Relaxed structures from a DFT study of the recoil ejection of F from the surface of initially bare α-quartz SiO2(0001), closed by siloxane bridges, then modified (added HF: 0.7 per nm²)

They can include metastable forms, forms that only their symmetry keeps from distorting, and reference structures, such as a clean host or a free molecule. Many lattices were held, and may come from another functional. Learned potentials proposed many of the starting structures, and made any amorphous part.

A slab (1 F, 15 H, 77 O and 35 Si atoms), relaxed in PBEsol with the first 56 atoms held:
128
Lattice="12.8783 0 0 -6.4392 11.153 0 0 0 24.2" pbc="T T F"
O 4.898 0.035 2
H 0.004 0.703 2.009
O 0.299 1.628 2
H 8.283 2.296 2.009
O 8.578 3.221 2
H 3.683 3.89 2.009
O 3.978 4.815 2
H -0.916 5.483 2.009
O -0.621 6.408 2
H 7.363 7.076 2.009
O 7.658 8.001 2
H 2.764 8.669 2.009
O 3.058 9.595 2
H -1.836 10.263 2.009
H 6.634 0.006 2.192
H 2.035 1.599 2.192
H 10.314 3.192 2.192
H 5.714 4.786 2.192
H 1.115 6.379 2.192
H -3.484 7.972 2.192
H 4.794 9.565 2.192
O 7.541 0.274 2.441
O 2.942 1.867 2.441
O -1.658 3.46 2.441
O 6.621 5.053 2.441
O 2.022 6.647 2.441
O -2.578 8.24 2.441
O 5.701 9.833 2.441
Si 4.106 0.968 3.098
Si -0.493 2.562 3.098
Si 7.786 4.155 3.098
Si 3.187 5.748 3.098
Si -1.413 7.341 3.098
Si 6.866 8.935 3.098
Si 2.267 10.528 3.098
O 9.677 0.513 3.697
O 5.077 2.107 3.697
O 0.478 3.7 3.697
O 8.757 5.293 3.697
O 4.157 6.887 3.697
O -0.442 8.48 3.697
O -5.042 10.073 3.697
O -0.869 1.538 4.291
O 7.41 3.131 4.291
O 2.81 4.724 4.291
O -1.789 6.317 4.291
O 6.49 7.911 4.291
O 1.891 9.504 4.291
O -2.709 11.097 4.291
Si 10.744 0.739 4.89
Si 6.144 2.333 4.89
Si 1.545 3.926 4.89
Si -3.054 5.519 4.89
Si 5.225 7.113 4.89
Si 0.625 8.706 4.89
Si -3.974 10.299 4.89
O 1.038 7.246 5.448
O 6.522 0.869 5.474
O 1.93 2.465 5.469
O 10.2 4.047 5.451
O 5.608 5.657 5.474
O -3.484 8.861 5.46
O 4.757 10.475 5.548
O 10.102 1.562 6.128
O 0.927 4.757 6.142
O 4.564 7.959 6.114
O -4.589 11.118 6.15
O 5.582 3.175 6.161
O -3.585 6.336 6.176
O 0.028 9.522 6.155
Si 1.84 1.474 6.741
Si 10.089 3.063 6.726
Si 0.894 6.268 6.723
Si -3.924 7.842 6.658
Si -0.021 11.028 6.744
Si 5.553 4.683 6.759
Si 4.584 9.431 6.767
O 7.382 7.799 6.979
H 6.923 8.606 7.328
O -0.458 6.443 7.635
O 7.649 0.238 7.742
O 0.513 1.554 7.693
O 3.084 1.857 7.715
O 8.772 3.159 7.688
O -1.533 3.403 7.698
O 4.221 4.779 7.704
O 6.792 5.075 7.741
O 2.128 6.607 7.724
O 3.28 9.59 7.723
O -1.359 11.104 7.676
O 5.85 9.625 7.827
O -3.096 8.283 7.984
Si 0.474 1.435 9.329
Si 3.197 1.929 9.341
Si 8.723 3.036 9.325
Si -1.413 3.509 9.318
Si 4.154 4.642 9.337
Si -0.512 6.253 9.269
Si 2.232 6.694 9.347
Si -1.437 10.928 9.307
Si 7.746 0.308 9.366
Si 6.882 5.17 9.362
Si 3.225 9.41 9.356
Si -2.584 8.24 9.511
Si 5.981 9.829 9.465
O -0.376 4.688 9.677
O -1.44 9.368 9.713
O 8.761 1.485 9.788
O 4.242 3.081 9.767
O -1.907 6.807 9.843
O 3.289 7.846 9.757
O -5.87 11.029 9.765
O 3.671 0.48 9.882
O -0.882 2.09 9.898
O 7.384 3.721 9.896
O 2.781 5.275 9.903
O 7.909 6.3 9.885
O 1.869 10.052 9.931
O 6.272 0.52 9.997
O 1.735 2.225 9.975
O 10.01 3.79 9.968
O 5.41 5.439 9.992
O 0.76 7.006 9.954
O 4.5 10.17 10.017
O 6.49 8.481 10.167
O -3.769 8.507 10.589
Si 7.745 7.659 10.751
F 7.483 7.343 12.279

A slab (1 F, 15 H, 77 O and 35 Si atoms), relaxed in RPBE with the first 56 atoms held:
128
Lattice="12.8783 0 0 -6.4392 11.153 0 0 0 24.2" pbc="T T F"
O 4.898 0.035 2
H 0.004 0.703 2.009
O 0.299 1.628 2
H 8.283 2.296 2.009
O 8.578 3.221 2
H 3.683 3.89 2.009
O 3.978 4.815 2
H -0.916 5.483 2.009
O -0.621 6.408 2
H 7.363 7.076 2.009
O 7.658 8.001 2
H 2.764 8.669 2.009
O 3.058 9.595 2
H -1.836 10.263 2.009
H 6.634 0.006 2.192
H 2.035 1.599 2.192
H 10.314 3.192 2.192
H 5.714 4.786 2.192
H 1.115 6.379 2.192
H -3.484 7.972 2.192
H 4.794 9.565 2.192
O 7.541 0.274 2.441
O 2.942 1.867 2.441
O -1.658 3.46 2.441
O 6.621 5.053 2.441
O 2.022 6.647 2.441
O -2.578 8.24 2.441
O 5.701 9.833 2.441
Si 4.106 0.968 3.098
Si -0.493 2.562 3.098
Si 7.786 4.155 3.098
Si 3.187 5.748 3.098
Si -1.413 7.341 3.098
Si 6.866 8.935 3.098
Si 2.267 10.528 3.098
O 9.677 0.513 3.697
O 5.077 2.107 3.697
O 0.478 3.7 3.697
O 8.757 5.293 3.697
O 4.157 6.887 3.697
O -0.442 8.48 3.697
O -5.042 10.073 3.697
O -0.869 1.538 4.291
O 7.41 3.131 4.291
O 2.81 4.724 4.291
O -1.789 6.317 4.291
O 6.49 7.911 4.291
O 1.891 9.504 4.291
O -2.709 11.097 4.291
Si 10.744 0.739 4.89
Si 6.144 2.333 4.89
Si 1.545 3.926 4.89
Si -3.054 5.519 4.89
Si 5.225 7.113 4.89
Si 0.625 8.706 4.89
Si -3.974 10.299 4.89
O 6.518 0.879 5.523
O 1.934 2.479 5.524
O 10.208 4.061 5.498
O 5.607 5.672 5.529
O 1.049 7.259 5.493
O -3.453 8.878 5.5
O 4.776 10.501 5.616
O 10.08 1.573 6.126
O 0.918 4.767 6.149
O 4.555 7.979 6.117
O 5.587 3.188 6.174
O -3.58 6.347 6.186
O 0.02 9.527 6.165
O -4.593 11.124 6.16
Si -3.901 7.853 6.702
Si 1.839 1.471 6.797
Si 10.086 3.062 6.775
Si 5.557 4.686 6.821
Si 0.892 6.271 6.772
Si 4.589 9.434 6.833
Si -0.028 11.025 6.798
O 7.393 7.816 7.005
H 6.97 8.605 7.409
O -0.467 6.439 7.696
O 7.636 0.24 7.818
O 0.511 1.516 7.768
O 3.079 1.857 7.793
O 8.77 3.144 7.759
O -1.534 3.392 7.763
O 4.223 4.751 7.785
O 6.79 5.093 7.828
O 2.126 6.599 7.796
O 3.274 9.576 7.797
O -1.366 11.069 7.752
O 5.837 9.605 7.939
O -3.108 8.281 8.066
Si -0.518 6.242 9.344
Si 0.467 1.41 9.418
Si 3.185 1.913 9.433
Si 8.719 3.024 9.409
Si -1.418 3.494 9.396
Si 4.145 4.623 9.431
Si 2.223 6.682 9.432
Si 3.215 9.4 9.444
Si -1.446 10.907 9.396
Si 7.73 0.298 9.456
Si 6.871 5.167 9.463
Si -2.602 8.225 9.607
Si 5.964 9.809 9.59
O -0.363 4.669 9.752
O -1.438 9.343 9.82
O 8.761 1.47 9.888
O 4.243 3.058 9.877
O -1.927 6.778 9.927
O 3.294 7.828 9.852
O -5.868 11.005 9.883
O 3.647 0.45 9.969
O -0.902 2.063 9.981
O 7.369 3.703 9.985
O 2.76 5.251 9.996
O 7.898 6.293 10.019
O 0.747 7.01 10.045
O 1.842 10.027 10.018
O 6.254 0.52 10.1
O 1.72 2.221 10.077
O 10.005 3.791 10.062
O 5.393 5.437 10.101
O 4.476 10.178 10.134
O 6.46 8.47 10.339
O -3.775 8.506 10.712
Si 7.736 7.65 10.907
F 7.499 7.326 12.452
